Simulation summary

[LAK on r²SCAN geometries] amorphous InGaZnO4 quenched at 270 K/ps, O atom (of a hydroxyl; neighbours Ga at 1.85 Å (which has 4 O), Zn at 1.99 Å (4 O); H at 0.975 Å; 0.98 Å from the defect) at an O vacancy holding two H (charge +2; as one H on metal and a hydroxyl; the missing O was bonded to 1 In, 1 Ga and 2 Zn; nearest metals Ga at 1.8 Å, In at 2.1 Å, Zn at 2.4 Å, Zn at 2.5 Å and In at 3.5 Å) (remark: such values missed their lab check; a learned potential made the glass): quadrupole coupling C_Q of ¹⁷O = -6.37 MHz, field-gradient asymmetry η = 0.43